Crystal; Symmetry; Theory; Remark; Energy of mixing from SrTiO3 and SrRuO3 in the Pm-3m structure [meV/atom]
O₆RuSr₂Ti; #225; HSE; doubtful: the cell and its end members may not have kept one structure; -12.74